Calculated properties

1. iridium (Fm-3m), vacant Ir site at the coherent twin boundary lying on the (111) plane: PBEsol on r2SCAN geometries (remark: not checked against measurements) ΔE_seg (site adjacent to the fault plane, nearest position, negative = segregation favored) -0.251 eV
2. N occupying the oxygen site in amorphous 5:1:6 In-Ga-Zn oxide, site-averaged: HSE06 (relaxed in HSE06) (remark: a learned potential made the glass; not checked against measurements, and a related check on crystals missed) (+/0) level's depth below the conduction band minimum 0.50 eV, (0/-) level's depth below the conduction band minimum 0.54 eV, (+/-) level relative to the valence band maximum 1.69 eV, (+/0) level relative to the valence band maximum 1.71 eV, (0/-) level relative to the valence band maximum 1.67 eV
3. polar Pca2₁ ZrO2 containing Y on 6.25% of cation sites together with compensating O-site vacancies on 1.56% of O sites, (111) film, -3% biaxial strain, one Zr30Y2O63 SQS: r2SCAN (remark: not checked against measurements) mean static k value at fixed strain 27.1, ε_zz^S (static, z along the film normal) 27.0, average high-frequency dielectric constant ε_∞ 4.95, κ along the long axis a (static, fixed strain) 20.7, ε_22^S (static) 25.9, static k value along the polar c axis at fixed strain 34.7
4. 4H-silicon carbide, Ti_i defect: DD-RSH-CAM (remark: a lower state may be missing; a charge may not be stable; this method missed its lab check) lowest stable charge state q -1 e
5. Ge interstitial in a-Si3N4, total charge 0, sample mean over the set of cells: HSE06 on r2SCAN geometries (remark: not checked against measurements; a learned potential made the glass; the guest binds to a flaw of the glass in some cells; a lower path may be missing) overall barrier to travel 10 Å from the most stable position 4.36 eV
6. m-hafnia, interstitial phosphorus (P_i) diffusion, path: the lowest for long-range travel within one plane, charge -1: HSE06 (remark: not checked against measurements) activation barrier for hopping 1.48 eV, migration volume ΔV_m = ∂E_m/∂P 13.7 Å³, rate of change of the diffusion barrier with equibiaxial tensile strain in the (001) plane -125 meV/%, strain derivative of the migration barrier for uniaxial stress along [100] (tensile strain positive) -152 meV/%
7. gas-phase ligand-exchange reaction RhF6 + Si2H6 → RhHF5 + SiH3SiH2F: CCSD(T)//ωB97X-D3(BJ) (remark: not checked against measurements; a large T1 diagnostic; a species has a lower, rearranged form) reaction enthalpy ΔH_r (298 K) -162.5 kJ mol⁻¹
8. isolated neutral Sc–Re atom pair, lowest electronic state found, relative to the separated-atom limit: scalar-relativistic Hartree-Fock (remark: not checked against measurements; lacks spin-orbit coupling, which matters here) interaction energy at a separation of 1 Å 139.4 eV, interaction energy at a separation of 1.1 Å 87.51 eV, interaction energy at a separation of 1.2 Å 55.67 eV, interaction energy at a separation of 1.3 Å 35.69 eV, interaction energy at a separation of 1.4 Å 23.08 eV, interaction energy at a separation of 1.5 Å 15.04 eV